First-principles data

We ran r2SCAN meta-GGA on La2CoN2 [I4/mmm] and found that its largest spin moment within a sphere is 1.50 μB. When CaMn2O6 [C2/m, #12] is calculated with r2SCAN+U, the electron density of states mass is 8.6 m_e, the effective density of conduction states at 300 K is 6.3e+20 per cm³, the distance to the next conduction band of its spin is 0.01 eV, the hole mass is 10 m_e, the hole density of states mass is 10 m_e and the effective density of valence states at 300 K is 8.1e+20 per cm³.